Calculated properties

Calculations on Au incorporated on the Mg sublattice in tetragonal SnTi₂Mg (#123) (sublattice concentration 1/8) with HSE06 yield a substitution energy of -0.8 eV.
With HSE06+D3(BJ), we obtain for As incorporated on the Bi sublattice in kawazulite (Bi₂Te₂Se) (sublattice concentration 1/14) a substitution energy of 0.9 eV.
With rVV10, we obtain for Sb incorporated on the As sublattice in monoclinic TeAsI (#12) (sublattice concentration 1/12) a substitution energy of -0.3 eV.
Calculations on Sr incorporated on the Y sublattice (next to 2 Al, 10 Y and 1 Zn) in triclinic Al₂ZnY₈ (#2) (sublattice concentration 1/24) with HSE06 (remark: doubtful: it includes the strain energy of another functional's geometry) yield a substitution energy of 0.7 eV.